{"formula": "HfZrO4", "sg": "P-1", "case": "Sc on Hf's site, an ordered alloy", "xc": "r2SCAN", "remark": "this charge state isn't settled", "nearest-neighbour Sc–O distance, charge state +2 [Å]": 2.07, "magnitude of the Sc displacement from its lattice site for defect charge +2 [Å]": 0.33}
{"formula": "amorphous 1:3:6 indium-gallium-zinc oxide", "case": "Ga atom (bonded to 4 O; 2.86 Å from the defect) at interstitial H (charge -1; as H on metal; nearest metals Zn at 1.7 Å, Zn at 1.7 Å, Ga at 2.9 Å, Zn at 3.1 Å and Ga at 3.4 Å)", "xc": "HSE06 on r2SCAN geometries", "remark": "such values missed their lab check; a learned potential made the glass; usually not the lowest form at this charge", "⁷¹Ga quadrupole coupling C_Q (eQV_zz/h) [MHz]": -27.8}